DFT results

With PBEsol, we obtain for a two-dimensional structure of ordered Hf0.5Zr0.25Ti0.25S2 a mixing energy relative to isostructural Hf3TiS8 and Zr3TiS8 sheets of 0.482 meV per atom.